Calculated properties

compound  symmetry  case  method  density of states within about 0.2 eV of the Fermi level [states/eV per atom]
Ge2Si2C  Imm2  -  AM05  0.091
V3Mo3Si2  R32  (10-10) surface, 7.8 Å thick  DFT (PBEsol)  0.945
Hf4MoGe3  I4/mcm  (101) surface, 4.7 Å thick  HSE06 hybrid DFT  0.473
SrMg2Zn2In2  R-3m  (11-20) surface, 9.2 Å thick  HSE06 hybrid DFT  0.363